compound; symmetry; system; functional; remark; result
cobalt aluminide; #221; Br at a vacancy trap on the Co sublattice, Br coordination: 8 Al + 6 Co; r2SCAN; run without spin, though r2SCAN would give the crystal moments; "Br vibrational energy ħω (lowest of three modes, frozen host lattice) 19 meV; second-lowest of the three local vibrational mode energies of Br (host atoms fixed) 19 meV; vibrational quantum hν of Br in a rigid host (stiffest of three modes) 19 meV"
gas-phase dissociative electron attachment e⁻ + CrO2H(NMe2) → Cr(O)H(NMe2) + O⁻; -; -; r²SCAN-D4//ωB97X-D3(BJ); "not checked against measurements; the double hybrid and the other functionals disagree"; thermodynamic threshold (T = 0 K) 4.36 eV